As1 Bi1 Li6 (space group P-6m2) / GGA-PBEsol / energy of formation -0.61 eV/atom
ordered Hf0.5Zr0.5WCN (space group C2/m) / r²SCAN+D3(BJ) (remark: doubtful: it includes the strain energy of another functional's geometry) / energy of formation -0.66 eV/atom
Co2 Hf3 Si5 Ti2 (space group Pmm2) / r²SCAN / energy of formation -0.24 eV/atom
Zr6GeSb2 (space group P-62m), P-62m order with 42% unlike pairs / PET-MAD-S 1.6 (machine-learned potential) / energy of formation -0.72 eV/atom